According to r2SCAN+rVV10, the band of the C-O stretch of O bonded to C and Hf (mixed with the rock of CH3 bonded to C; the lower in wavenumber of 2 such; 2 modes per cell) at the reacting site after the step O-H* + Hf(OiPr)4 → O-Hf(OiPr)3* + iPrOH on α-cristobalite SiO2(101) with 4.9 single silanols per nm² (1.6 nm² cell) (remark: such values missed their lab check in r2SCAN+rVV10; the product may have lower forms) has a lowest harmonic normal-mode frequency within the band of 992 cm-1, a maximum harmonic wavenumber among the band's modes of 1022 cm-1, a band position in the harmonic approximation with the electric vector perpendicular to the surface of 1017 cm-1 and a harmonic wavenumber ν̃ probed by an in-plane electric field of 996 cm-1.